{"compound": "a-Ta2O5 slab with 4.7 surface OH per nm²", "system": "reaction O-H* + Ru(EtCp)2 → O-Ru(EtCp)* + EtCpH (Ru(EtCp)2 = bis(ethylcyclopentadienyl)ruthenium) at a full inhibitor layer of acetic acid (bound by AcOH + OH* → C2H3O2* + H2O; 3.9 per nm²), less one molecule per cell,, in-plane cell area 1.27 nm², pressure of the gas 10 Pa", "method": "transition-state theory on HSE06-D3(BJ)//r2SCAN+rVV10", "remark": "not checked against measurements; no saddle was found; one patch of a glass that a learned potential made; other bonds change too; the products lie above the transition state; the slab has a lower form; with estimated vibrations", "log10 of the net turnover frequency in s⁻¹ at 150 °C, neglecting competing reactions": -14.5, "log10 of the net turnover frequency in s⁻¹ at 250 °C, neglecting competing reactions": -8.3, "log10 of the net turnover frequency in s⁻¹ at 350 °C, neglecting competing reactions": -5.8}